Formula & Symmetry & System & Theory & Remark & Result \\
\hline
bare W(110) & - & reaction [C2H3O2]* + Mo(PhEt)2 → [C2H3O2]Mo(PhEt)* + PhEt (Mo(PhEt)2 = bis(ethylbenzene)molybdenum) at a full inhibitor layer of acetic acid (bound by AcOH → C2H3O2* + ½ H2; 7.4 per nm²), less one molecule per cell,, 1.48 nm² cell & optB88-vdW//r²SCAN+rVV10 & not checked against measurements; from a constrained structure, not a true saddle; the top may be a constrained point on the way into the layer; the true top may be higher & apparent barrier (transition state vs. separated reactants) 2.61 eV; energy barrier with respect to the adsorbed state 3.41 eV \\
the gas-phase dissociative ionization e⁻ + Mn(OAc) → Mn⁺ + OAc + 2 e⁻ & - & - & CCSD(T)//ωB97X-D3(BJ) & not checked against measurements & thermochemical onset at 0 K 11.23 eV \\
N on O's site in amorphous In-Ga-Zn oxide (In:Ga:Zn = 1:1:4) & - & charge 0, with N bonded to Ga at 1.86 Å, Ga at 1.88 Å, Zn at 1.94 Å & r²SCAN & a learned potential made the glass & net charge on that N (Bader partitioning) -1.24 e \\
amorphous In-Ga-Zn-O (In:Ga:Zn = 2:2:1) & - & O atom (bonded to 2 In and 2 Zn at 1.97 to 2.19 Å), quenched structure 5, no defects & HSE06 on r²SCAN geometries & such values missed their lab check; a learned potential made the glass & ¹⁷O quadrupolar coupling constant C_Q -3.10 MHz \\
bare Ru(0001) slab & - & reaction CoCp(CO)2 → Co(C5H5)(CO)* + CO* (CoCp(CO)2 = dicarbonyl(cyclopentadienyl)cobalt) at a full inhibitor layer of (dimethylamino)trimethylsilane (bound by SiMe3(NMe2) → SiC5H14N* + ½ H2; 1.9 per nm²), lateral cell area: 1.57 nm² & rev-vdW-DF2//r²SCAN+rVV10 & not checked against measurements; the inhibitors move aside, over an unknown barrier & final-state energy with products adsorbed, relative to reactants at infinite separation -2.17 eV \\
polar orthorhombic (Pca21) HfO2 with Ca on 3.12% of the cation sites and compensating vacancies on 1.56% of the O sites & - & (111) film at +2% biaxial strain, one quasi-random Hf31CaO63 cell & r²SCAN+rVV10 & - & average transverse effective charge Z*T of Ca 2.53 e; average transverse effective charge Z*T of Hf 5.17 e; average transverse effective charge Z*T of O -2.58 e \\
NH2/NH-terminated amorphous Si3N4 (4.3 NH2/nm², 4.3 NH/nm²) & - & reaction [C5HF6O2]* + Ru(tmm)(CO)3 → [C5HF6O2]Ru(tmm)(CO)2* + CO (Ru(tmm)(CO)3 = tricarbonyl(trimethylenemethane)ruthenium) at a full inhibitor layer of hexafluoroacetylacetone (enol) (bound by Hhfac + NH2* → C5HO2F6* + NH3; 1.7 per nm²), 10 Pa gas pressure, 1.16 nm² cell & transition-state theory on HSE06-D3(BJ)//r²SCAN+rVV10 & not checked against measurements; its edge-sharing tetrahedra may be unusually reactive; one patch of a glass that a learned potential made; the slab has a lower form; with estimated vibrations & Arrhenius activation energy at 250 °C, relative to the adsorbed state 2.19 eV; log10 of the rate constant from the adsorbed state in s⁻¹ at 250 °C -7.6; log10 of the backward rate constant (s⁻¹) at 250 °C 9.4; decadic logarithm of the reaction probability per incident molecule at 250 °C -22.0 \\
isolated neutral Si–Ar diatomic system & - & for the lowest-energy unrestricted determinant found & scalar-relativistic LDA & unlike r2SCAN's & Nα − Nβ at R = 0.45 Å 2; Nα − Nβ at R = 0.5 Å 2; Nα − Nβ at R = 0.6 Å 2; Nα − Nβ at R = 0.7 Å 2; Nα − Nβ at R = 0.8 Å 2 \\
reactant complex of the gas-phase reaction Ru(dmpd)2 + Si(OH)4 → Ru(OSi(OH)3)(dmpd) + Hdmpd & - & singlet; second reactant: a molecular model of a silanol, in a model with no Si-H; surface modeled: silica; Hdmpd: 2,4-dimethyl-1,3-pentadiene, dmpd: 2,4-dimethylpentadienyl & PBE0-D3(BJ)//ωB97X-D3(BJ) & not checked against measurements & ΔH_298 with respect to the isolated reactants -33.7 kJ mol⁻¹ \\
scandium-doped wurtzite GaN (33.3% of cation sites) & - & (0001) epitaxial film, +1% biaxial strain, alloy modeled by one Ga32Sc16N48 SQS, polarization reversal of 48 formula units along the lowest path found without constraints & r²SCAN+rVV10 & - & VTS per cation 24.90 Å^3; c/a ratio in the transition-state geometry 1.554; calculated band-gap energy (at the transition state) 2.5 eV \\
a regular Al-Sn bond near the interface of amorphous Al2O3 on SnO(001) & - & 0.7 Å into the SnO from interface 1, total charge 0, reaction: Al-Sn + H2O → Al-OH + H-Sn & HISS & one path at one site in one model; an end point may not be fully relaxed; not checked against measurements & barrier height for the reverse reaction 1.62 eV \\
gas-phase reaction Pb(NEtMe)2 → PbH(NEtMe) + MeN=CHMe & - & - & r²SCAN-D4//PBE0-D3(BJ) & not checked against measurements & one-step enthalpy of the transition state relative to the reactants at 298 K 102.1 kJ mol⁻¹ \\
monoclinic ZrO2 & P21/c & rhenium-for-zirconium substitution, total magnetic moment 0 μB for q = -3 and 1 μB for q = -4, metastable configuration at q = -3 & r²SCAN & one charge is never the lowest (negative U); a lower electronic state was found; such values missed their lab check & E(q = -3, Req of q = -4) − E(q = -3, Req of q = -3) 0.89 eV; S (q = -3, from the q = -4 geometry) 23; ħΩ (charge -3, -3/-4 configuration coordinate) 30 meV; E(q = -4, Req of q = -3) − E(q = -4, Req of q = -4) 0.88 eV; S (q = -4, from the q = -3 geometry) 23; ħΩ (charge -4, -3/-4 configuration coordinate) 31 meV \\
gas-phase reaction between SiHCl3 and SiF2 yielding the insertion product SiHF2SiCl3 & - & - & ωB97X-D3(BJ) & - & product Si-H distance for the bond that was broken 3.23 Å; Si–H Mayer bond order in the product (broken bond) 0.00; Si-Si distance (new bond in the product) 2.32 Å; Si-Si Mayer bond order (new bond in the product) 0.89; r_Si–H (new bond, product geometry) 1.48 Å; Mayer's bond order for the new silicon-hydrogen bond in the reaction product 0.94 \\
a free-standing (101) film of 2 cation layers cut from tetragonal (P42/nmc) HfO2 & - & indexed on a 3.6 × 3.6 × 5.2 Å cell, bare & r²SCAN+rVV10 & not checked against measurements & avg. cation Bader charge, cation layer no. 1 from surface, avg. of both faces 2.67 e \\
(010) facet of YF3 & - & ligand transfer F* + SiCl2(CH3)2 → Cl* + SiFCl(CH3)2, which hands Cl to a top Y atom (originally bonded to 8 F), lateral cell area of 1.66 nm² & r²SCAN+rVV10 & the saddle covers only a later part of the step & Bader atomic charge of the reacting fluorine atom in the transition-state structure -0.90 e; Bader atomic charge of the reacting silicon atom in the transition-state structure 3.01 e; Bader atomic charge of the reacting chlorine atom in the transition-state structure -0.72 e \\